First-principles data

| Crystal | Symmetry | Functional | Result |
|---|---|---|---|
| Sr₃Ag₆Sb₅ | #59 | r2SCAN+rVV10 | nearest-neighbour Ag–Sb distance 2.72 Å; nearest-neighbour spacing d(Ag–Ag) 2.84 Å; nearest-neighbour Sr–Sb distance 3.40 Å |
| C18H12Dy2O14 | P-1 | r2SCAN+rVV10 | nearest-neighbour H–O distance 0.98 Å; nearest-neighbour H–C distance 1.08 Å; nearest-neighbour C–O distance 1.25 Å; nearest-neighbour spacing d(C–C) 1.38 Å; nearest-neighbour Dy–O distance 2.23 Å |
| KAlGeO₄ | #173 | r2SCAN | nearest-neighbour Al–O distance 1.73 Å; nearest-neighbour Ge–O distance 1.73 Å; nearest-neighbour K–O distance 2.95 Å |
| BaAg₂In₂ | #15 | r2SCAN | nearest-neighbour Ag–In distance 2.79 Å; nearest-neighbour Ba–Ag distance 3.39 Å |
| Ti₄GaAlO₂ | #187 | r2SCAN | nearest-neighbour Ti–O distance 2.13 Å; nearest-neighbour Ti–Ga distance 2.73 Å; nearest-neighbour Ti–Al distance 2.77 Å |
| C₁₆H₁₂BrMnN₂O₃S | #2 | r2SCAN+rVV10 | nearest-neighbour H–C distance 1.08 Å; nearest-neighbour C–O distance 1.15 Å; nearest-neighbour N–C distance 1.29 Å; nearest-neighbour spacing d(C–C) 1.39 Å; nearest-neighbour C–S distance 1.76 Å; nearest-neighbour Mn–C distance 1.77 Å |
| RbRaBi | #194 | r2SCAN+rVV10 | nearest-neighbour Ra–Bi distance 3.63 Å; nearest-neighbour spacing d(Rb–Rb) 3.86 Å |
| CsTlGe₂F₆ | #15 | r2SCAN | nearest-neighbour Ge–F distance 1.83 Å; nearest-neighbour Tl–F distance 2.77 Å; nearest-neighbour Cs–F distance 3.08 Å |
| Zr₄NbPd₃ | #123 | r2SCAN | nearest-neighbour Zr–Pd distance 2.87 Å; nearest-neighbour Zr–Nb distance 2.94 Å |
| ScCo4Au | F-43m | r2SCAN | nearest-neighbour spacing d(Co–Co) 2.40 Å; nearest-neighbour Sc–Co distance 2.83 Å; nearest-neighbour Co–Au distance 2.84 Å |
| CaMn₂PuO₆ | #8 | r2SCAN+U | nearest-neighbour Mn–O distance 1.95 Å; nearest-neighbour Pu–O distance 2.28 Å; nearest-neighbour Ca–O distance 2.32 Å |
| Hf₄TiRh₃ | #47 | r2SCAN | nearest-neighbour Hf–Rh distance 2.79 Å; nearest-neighbour Hf–Ti distance 2.84 Å |
| Na2TlSn2Cl7 | Imm2 | r2SCAN+rVV10 | nearest-neighbour Sn–Cl distance 2.56 Å; nearest-neighbour Na–Cl distance 2.79 Å; nearest-neighbour Tl–Cl distance 3.22 Å |
| Sc₂TaFe | #44 | r2SCAN | nearest-neighbour Ta–Fe distance 2.43 Å; nearest-neighbour Sc–Fe distance 2.72 Å |
| Ca₃U₂PuN₆ | #12 | r2SCAN | nearest-neighbour U–N distance 2.25 Å; nearest-neighbour Pu–N distance 2.44 Å; nearest-neighbour Ca–N distance 2.51 Å |
| Mg₁₄ZrZn | #187 | r2SCAN | nearest-neighbour Mg–Zn distance 3.03 Å; nearest-neighbour spacing d(Mg–Mg) 3.07 Å; nearest-neighbour Mg–Zr distance 3.12 Å |